Calculated properties

[r²SCAN] monoclinic HfO2 (P21/c), interstitial Hf, charge 0, atom: O with 4 Hf at 2.08 to 2.30 Å, 3.2 Å from the defect: Bader charge of O (ground state) = -1.36 e, change in the Bader charge of O (from the perfect crystal) = -0.01 e
[r2SCAN on r2SCAN+rVV10 geometries] hydroxylated α-Al2O3(0001), with 15.3 bridging OH per nm², surface O atom (bonded to 2 Al, and to Ti of the adsorbate; accepting an H bond from O; level with the adsorbate-free surface's top heavy atom) beside the adsorbed product of the step O-H* + O-TiCl3* → (O)2TiCl2* + HCl (earlier: TiCl4 binds at O-H and loses Cl as HCl), coverage 0.73 per nm² (remark: the product may have lower forms): Bader charge of O (ground state) = -1.36 e, Bader charge of O (with the core hole, counting its charge) = -0.84 e